splitting of surface-bound N2H4 into 2 surface-bound NH2 fragments on iridium(111) with a pre-existing fluorine coverage of 13.6 atoms per nm², simulation cell of 1.03 nm² in the surface plane / harmonic transition-state theory on RPBE//rev-vdW-DF2 (remark: any barrier to entering the layer is left out; no saddle, and the path may rise further) / log10 of the reactive sticking coefficient at 300 °C, neglecting site blocking by the layer 0.0
N interstitial at the coincidence-site-lattice interface between tetragonal MoSi2(110) and Ti-terminated TiN(111), area per solute 0.71 nm², supercell with 4:9 surface cells, rotation angle 0.1°, in-plane strains in TiN of 0.9% and 0.6% / r²SCAN (remark: this method missed its lab check; an idealized interface, with no sites tried inside the TiN; the conductor would break within itself first) / solute-induced change in the work of separation per solute atom in the Rice-Wang model, solute on the TiN side after fracture (negative = embrittling) -1.98 eV / change in work of separation per unit area, solute on the TiN fracture surface -0.45 J/m^2
the aqueous conversion of H2P2O7²⁻ (singlet, protonated at phosphoryl O ×2) to H2P2O7²⁻ (singlet, closed by a hydrogen bond from an acidic OH to another of its oxygens, protonated at phosphoryl O ×2), ligand, in any protonation state: pyrophosphate / PBE0-D3(BJ)/SMD//B3LYP-D4 with no outer waters (remark: not checked against measurements) / standard Gibbs free energy change at 25 °C -14.8 kJ/mol
the reaction CHC* → CH* + C* on Pt(111) / harmonic transition-state theory on optB88-vdW//rev-vdW-DF2 (remark: the same calculation in rev-vdW-DF2 missed its lab check on barriers) / log10(kf/s⁻¹) at 200 °C 4.4 / log10(kf/s⁻¹) at 300 °C 5.8 / log10(kf/s⁻¹) at 400 °C 6.7 / log10 of the backward rate constant in site⁻¹ s⁻¹ at 300 °C and unit coverages -1.0
amorphous InGaZnO4, O atom (bonded to 1 In, 1 Ga and 1 Zn; 2.93 Å from the defect) at interstitial H (charge +1; as a hydroxyl; nearest metals In at 2.5 Å, Ga at 2.6 Å, Ga at 2.7 Å, Zn at 2.7 Å and In at 3.0 Å) / HSE06 on r2SCAN geometries (remark: such values missed their lab check; a learned potential made the glass) / C_Q (e²qQ/h) of ¹⁷O -5.14 MHz
pair of (001) TiN electrodes separated by amorphous HfO2 and amorphous SiO2 (stack enriched in O by 1.7 atoms/nm²), O atom (bonded to 1 Si at 1.65 Å and 2 Hf at 2.12 to 2.35 Å; bonded to the added Si; 4.4 Å into the amorphous HfO2 from the electrode's outer plane) at Si on Hf's site (3.4 Å into the amorphous HfO2 from the electrode's outer plane) in a stack / PBEsol ΔSCF on r2SCAN geometries (remark: atoms' shifts narrowly missed their lab check; one small model of the interface; includes a wider rearrangement of the stack; the oxide's binding energies are probably too high) / Fermi-level-referenced O 1s binding energy (calibrated with one measured line) 531.79 eV
methylated amorphous SiO2 (a model of SiOCH), with 2.8 Si-CH3 and 1.4 OH per nm², isopropoxodimethylaluminium adsorbed, 1.45 nm² cell / r2SCAN+rVV10 (remark: one patch of a glass that a learned potential made; the slab may have a lower form) / shift in the slab cell's dipole moment caused by adsorption (positive end towards vacuum counted as positive) 0.15 e Å / zero-point correction to the adsorption energy, ΔE_ZPE 0.16 eV / adsorption entropy ΔS_ads at 250 °C and 1 bar, harmonic approximation -266 J/(mol K)
cubic Al1 Ir1 in Pm-3m, freestanding 0.85 nm thick membrane with (110) surface orientation, made, 4-layer slab at 300 K, current in the [001] direction / r²SCAN (remark: not checked against measurements) / conductance per unit width in the ballistic limit 9.21 G₀/nm / ballistic Landauer conductance per cross-sectional area G/A 0.843 ×10¹⁵ S/m² / (G_bal/A)/(G_bal/A)_bulk 2.61 / conductivity normalised by its bulk value at the same constant τ 2.35
hexagonal N1 Ta1 in P-62m, V_Ta–F complex, energetically preferred Ta site, 3 Ta and 6 N around F, vacancy creation energy counted, F supplied by F2 gas, removed Ta transferred to its elemental reservoir / r2SCAN+rVV10 on rescaled r2SCAN geometries (remark: not checked against measurements) / solution energy without ZPE correction 0.20 eV / solution energy including r2SCAN zero-point energy 0.26 eV
an extra Ir atom in amorphous Ni50Zr50, relaxed from the largest voids, mean over sites / PBEsol on r2SCAN geometries (remark: the same calculation in r2SCAN missed its lab check; a learned potential made the glass; single hops understate the barrier to diffusion) / Em of the easiest single hop 0.97 eV
two-atom system of uncharged Cr and Xe in free space, lowest electronic state found, head-on collision, vs. center-of-mass energy / scalar-relativistic MP2 (remark: not checked against measurements; less sure, as one determinant describes the pair poorly) / minimum internuclear distance at a collision energy of 10 eV 1.766 Å / minimum internuclear distance at a collision energy of 3000 eV 0.4404 Å
5-atom Mo cluster on the bare AlN(10-10) surface, lowest-energy flat-lying configuration / r2SCAN+rVV10 / shortest Mo-Mo bond length in the cluster 2.11 Å / closest contact with a surface N atom 2.01 Å / Q_Bader of the cluster 0.58 e / net spin magnetization of the cluster by Hirshfeld partitioning 2.5 μ_B / cluster/support interaction energy with the isolated cluster kept at its adsorbed geometry (positive for attraction) 11.36 eV